## Sr4CaGe3 (I4/mcm)
r2SCAN results
total solar absorptance of an opaque surface: 58 %
luminous transmittance of a 10 nm thick film: 23 %
bandwidth of hyperbolic dispersion: 0.00 eV
average imaginary part of the interband relative permittivity (800–2500 nm): 7.1

## Ca3Pb (Pm-3m)
r2SCAN results
total solar absorptance of an opaque surface: 50 %
luminous transmittance of a 10 nm thick film: 18 %
average imaginary part of the interband relative permittivity (800–2500 nm): 13

## NbAs (I4_1md)
r2SCAN results
total solar absorptance of an opaque surface: 49 %
luminous transmittance of a 10 nm thick film: 23 %
bandwidth of hyperbolic dispersion: 0.00 eV
average imaginary part of the interband relative permittivity (800–2500 nm): 27

## ZrRhAs (Pnma)
r2SCAN results
total solar absorptance of an opaque surface: 46 %
luminous transmittance of a 10 nm thick film: 20 %
bandwidth of hyperbolic dispersion: 0.00 eV
average imaginary part of the interband relative permittivity (800–2500 nm): 28

## HgPd2PtO6 (Cmmm)
r2SCAN results
total solar absorptance of an opaque surface: 55 %
luminous transmittance of a 10 nm thick film: 30 %
bandwidth of hyperbolic dispersion: 0.00 eV
average imaginary part of the interband relative permittivity (800–2500 nm): 12

## CdBi2 (I4_122)
r2SCAN+rVV10 results
total solar absorptance of an opaque surface: 40 %
luminous transmittance of a 10 nm thick film: 11 %
bandwidth of hyperbolic dispersion: 0.00 eV
average imaginary part of the interband relative permittivity (800–2500 nm): 21

## CuInTe2 (R3m)
r2SCAN+rVV10 results
total solar absorptance of an opaque surface: 67 %
luminous transmittance of a 10 nm thick film: 51 %
bandwidth of hyperbolic dispersion: 0.00 eV
average imaginary part of the interband relative permittivity (800–2500 nm): 4.9

## Mn4InC2As (P-6m2)
r2SCAN results
total solar absorptance of an opaque surface: 45 %
luminous transmittance of a 10 nm thick film: 18 %
bandwidth of hyperbolic dispersion: 0.00 eV
average imaginary part of the interband relative permittivity (800–2500 nm): 35

## TaAs2 (C2/m)
r2SCAN results
total solar absorptance of an opaque surface: 53 %
luminous transmittance of a 10 nm thick film: 22 %
bandwidth of hyperbolic dispersion: 0.00 eV
average imaginary part of the interband relative permittivity (800–2500 nm): 15

## BiMnCr2O8 (Cmmm)
r2SCAN+U results
total solar absorptance of an opaque surface: 77 %
luminous transmittance of a 10 nm thick film: 67 %
bandwidth of hyperbolic dispersion: 0.08 eV
average imaginary part of the interband relative permittivity (800–2500 nm): 3.4

## DyAgSi (P-62m)
r2SCAN results
total solar absorptance of an opaque surface: 51 %
luminous transmittance of a 10 nm thick film: 25 %
bandwidth of hyperbolic dispersion: 0.00 eV
average imaginary part of the interband relative permittivity (800–2500 nm): 20

## Ti2Si (P6_3/mmc)
r2SCAN results
total solar absorptance of an opaque surface: 43 %
luminous transmittance of a 10 nm thick film: 21 %
bandwidth of hyperbolic dispersion: 0.00 eV
average imaginary part of the interband relative permittivity (800–2500 nm): 47